{"formula": "amorphous In-Zn oxide (In:Zn = 5:1)", "case": "O atom (neighbours Zn at 1.94 Å (which has 4 O), In at 2.10 Å (6 O), In at 2.29 Å (5 O), In at 2.34 Å (5 O)), defect-free, quenched sample 7, rearranged to a lower form, 1 eV broadening, energy scale calibrated to ZnO's measured peak", "xc": "LAK with a full core hole on r2SCAN geometries", "remark": "such values missed their lab check; a learned potential made the glass", "onset of the O K-edge absorption (where the cross-section reaches 0.25 Mb) [eV]": 531.46, "centroid of the O K-edge absorption (over 528 to 548 eV) [eV]": 538.12, "peak energy of the O K-edge absorption (1st of 3 peaks) [eV]": 533.7, "peak energy of the O K-edge absorption (2nd of 3 peaks) [eV]": 538.0, "peak energy of the O K-edge absorption (3rd of 3 peaks) [eV]": 540.3}